Simulation summary

Within WC, a slab cut parallel to the (100) plane of ordered Ti0.5Zr0.5 (~8 Å thick ({11-20} of the parent hexagonal lattice)) is found to have a DOS near EF (about ±0.2 eV) of 1.313 states/eV per atom.
Cd2SnSe2Te in No. 156 was studied in PBEsol, where its DOS near EF (about ±0.4 eV) equals 0.140 states/eV per atom.